Calculated properties

GGA-PBEsol predicts that the band of the bend of OH bonded to Ge (the lower in wavenumber of 2 such; one mode per cell) at the reacting site after the step Ge-O-H* + HfCl4 → Ge-O-HfCl3* + HCl (earlier: GeCl4 binds at O-H and loses Cl as HCl, then H2O replaces the grafted group's Cl with OH, releasing HCl (three times)) on OH-terminated α-cristobalite SiO2(101) with 4.9 single Si-OH groups per nm² (1.6 nm² surface cell) (remark: not checked against measurements; the product may have lower forms) has an infrared intensity I⊥ (per cell, field perpendicular to the surface plane) of 1.7 km/mol.